Calculated properties

gaseous P4 (name: tetraphosphorus) was studied in ωB97M-V//ωB97X-D3(BJ) (remark: not checked against measurements), where its adiabatic ionization energy equals 8.94 eV, its adiabatic electron affinity (AEA) equals 0.09 eV and its vertical photodetachment energy of the anion equals 1.28 eV.

Within B2GP-PLYP-D3(BJ)//ωB97X-D3(BJ), gaseous Ru(NMe2)2 (name: bis(dimethylamido)ruthenium) (remark: not checked against measurements; spin-contaminated) is found to have an adiabatic ionization energy of 6.25 eV and a vertical first electron affinity of 0.54 eV.

gaseous AsH2Me (name: methylarsine) was studied in r2SCAN-D4//ωB97X-D3(BJ), where its adiabatic ionization energy equals 8.92 eV.

gaseous AlMe(CH2Ph) (name: (benzyl)(methyl)aluminium) was studied in ωB97M-V//ωB97X-D3(BJ) (remark: not checked against measurements), where its adiabatic IE with rearrangement upon ionization equals 5.60 eV.

gaseous Fe(CO)3(OH2) (name: aquatricarbonyliron) was studied in r2SCAN-D4//ωB97X-D3(BJ) (remark: not checked against measurements; a ground state's spin is unsure), where its adiabatic ionization energy equals 7.23 eV.

Within PBE0-D3(BJ)//ωB97X-D3(BJ), gaseous InCl2(NEtMe) (name: dichloro(ethylmethylamido)indium) (remark: not checked against measurements; the ion is at best metastable) is found to have an adiabatic ionization energy of 7.79 eV.

gaseous SiFCl2 (name: dichlorofluorosilyl radical) was studied in r2SCAN-D4//ωB97X-D3(BJ), where its adiabatic ionization energy equals 8.28 eV.

gaseous CuO (name: copper monoxide) was studied in PBE0-D3(BJ)//ωB97X-D3(BJ), where its adiabatic ionization energy equals 9.27 eV.

Within PBE0-D3(BJ)//ωB97X-D3(BJ), gaseous MoCl4I (name: tetrachloroiodomolybdenum) (remark: not checked against measurements; a ground state's spin is unsure) is found to have an adiabatic ionization energy of 8.91 eV.

Within B2GP-PLYP-D3(BJ)//ωB97X-D3(BJ), gaseous Se(NH2)(OiPr) (name: amido(isopropoxo)selenium) (remark: not checked against measurements; the ion is at best metastable) is found to have an adiabatic ionization energy of 7.89 eV.

gaseous Si(CH2Ph)(OMe)2 (name: (benzyl)dimethoxosilicon) was studied in ωB97M-V//ωB97X-D3(BJ) (remark: not checked against measurements), where its adiabatic ionization energy equals 5.68 eV.

gaseous VI (name: vanadium monoiodide) was studied in ωB97M-V//ωB97X-D3(BJ) (remark: not checked against measurements), where its adiabatic ionization energy equals 7.30 eV.